When O vacancy in the vicinity of the a-Al2O3/a-HfO2 interface (1.0 Å from interface 2 in a-Al2O3, coordinated by 2 Al and 1 Hf) is calculated with hybrid DFT (HSE06) (remark: one site in one model; shallow levels aren't counted; a lower structure may be missing), the stable defect charge at EF − EV = 0, with EV that of a-HfO2 is 2 e and the equilibrium charge state at EF = EC in a-HfO2 is 0.00 e.
We ran hybrid DFT (HSE06) on Hf-site Ti near the a-HfO2/a-SiO2 interface (interface 2, depth 0.4 Å into a-HfO2, 7 oxygen neighbors) (remark: one site in one model; shallow levels aren't counted; includes a wider rearrangement of the stack) and found that its stable defect charge at EF − EV = 0, with EV that of a-HfO2 is 0.00 e and its equilibrium charge state at EF = EC in a-HfO2 is -4 e.